According to DFT-PBE, Rb3Cu4Se4 (C2/m, no. 12) has a formation energy of -0.62 eV atom⁻¹.
According to DFT (r2SCAN), U2RhC2 (I4/mmm) has a formation energy of -0.43 eV atom⁻¹.
According to r2SCAN+rVV10, ThSnBr6 (P42/m, no. 84) has a formation energy of -1.47 eV atom⁻¹.
According to r2SCAN+U, ordered Ba0.5Sr0.5NiO3 (P-6m2, no. 187) has a formation energy of -1.85 eV atom⁻¹.
At the DFT-PBE level, CrCo3 (Pm-3m, no. 221) (spin-unpolarized) shows a formation energy of 0.06 eV atom⁻¹.
According to r2SCAN+rVV10, CdI (I4/mmm, no. 139) has a formation energy of -0.40 eV atom⁻¹.
At the DFT (r2SCAN) level, Ni4Sb (I4/m, no. 87) shows a formation energy of -0.05 eV atom⁻¹.
According to DFT (r2SCAN), HfIr3B4 (P63/m) has a formation energy of -0.56 eV atom⁻¹.
According to DFT-PBE, La3Tl5 (Cmcm, no. 63) has a formation energy of -0.42 eV atom⁻¹.
At the DFT (r2SCAN) level, NaIr2P2 (I4/mmm, no. 139) shows a formation energy of -0.63 eV atom⁻¹.
At the r2SCAN+D4 level, ZnPoO3 (R3c) shows a formation energy of -1.31 eV atom⁻¹.
According to r2SCAN+rVV10, Ca2ZnSi2O7 (P-421m, no. 113) has a formation energy of -3.04 eV atom⁻¹.
According to DFT (r2SCAN), Sr2ZnF6 (Ccce, no. 68) has a formation energy of -3.67 eV atom⁻¹.
At the DFT (r2SCAN) level, YRhIrSi2 (P4/nmm, no. 129) shows a formation energy of -1.18 eV atom⁻¹.
According to DFT (r2SCAN), monoclinic lithium metavanadate (C2/c, no. 15) has a formation energy of -2.53 eV atom⁻¹.
According to DFT (r2SCAN), Mo4TcP5 (Amm2, no. 38) has a formation energy of -0.67 eV atom⁻¹.